First-principles data

Crystal	Space group	System	Theory	Remark	Result
TaAl	-	thin film exposing the (110) face, thickness ≈ 12 Å, indexed as {100} in the underlying cubic cell	DFT-PBE	-	density of states within about 0.2 eV of the Fermi level 0.547 states/eV per atom
TiVO4	No. 119	-	DFT (LDA)	-	density of states within about 0.2 eV of the Fermi level 0.536 states/eV per atom; spin polarisation near the Fermi level 91.46 %; largest spin moment on one atom 1.031 μB
HfVS4	No. 10	-	PBE+D3(BJ)	-	density of states within about 0.2 eV of the Fermi level 0.460 states/eV per atom; spin polarisation near the Fermi level 87.12 %; largest spin moment on one atom 1.020 μB
SrAg2Sn2	I4/mmm	(100) surface, 9.2 Å film	DFT-PBE	doubtful	density of states within about 0.2 eV of the Fermi level 0.466 states/eV per atom
HfTiN2(110) surface	No. 123	8.7 Å thin film	DFT-PBE	-	density of states within about 0.2 eV of the Fermi level 0.439 states/eV per atom
SbGaSe2Te	C2/m	sheet, 1 layer	DFT (LDA)	-	density of states within about 0.2 eV of the Fermi level 0.320 states/eV per atom
RuRh	No. 12	-	DFT-PBEsol	-	density of states within about 0.2 eV of the Fermi level 1.184 states/eV per atom; mean Fermi velocity 4.948 10⁵ m/s
InSn(010) surface	No. 12	10.1 Å thin film	DFT-PBE	-	density of states within about 0.2 eV of the Fermi level 0.521 states/eV per atom
ZrGe2	Cmcm	-	DFT-PBEsol	-	density of states within about 0.2 eV of the Fermi level 0.251 states/eV per atom
TaNbC2	R-3m	(11-20) surface, 6.3 Å film	DFT-PBEsol	-	density of states within about 0.2 eV of the Fermi level 0.429 states/eV per atom
TiNbAlC(11-20) surface	No. 186	4.6 Å thin film	DFT-PBE	-	density of states within about 0.2 eV of the Fermi level 0.710 states/eV per atom
CaAu2Cd	No. 225	-	DFT-PBEsol	-	density of states within about 0.2 eV of the Fermi level 0.378 states/eV per atom; mean Fermi velocity 9.422 10⁵ m/s
B2 iron monoaluminide(110) surface	-	10.2 Å thin film	DFT-PBE	-	density of states within about 0.2 eV of the Fermi level 1.008 states/eV per atom; spin polarisation near the Fermi level -54.71 %; largest spin moment on one atom 1.957 μB
InAlAsSb	No. 160	-	DFT-PBEsol	doubtful	density of states within about 0.2 eV of the Fermi level 0.045 states/eV per atom
PdAuSn8(010) surface	No. 21	5.8 Å thin film	vdW-DF-cx	doubtful	density of states within about 0.2 eV of the Fermi level 0.186 states/eV per atom
hcp hafnium metal(11-20) surface	-	6.4 Å thin film	DFT-PBE	doubtful	density of states within about 0.2 eV of the Fermi level 0.940 states/eV per atom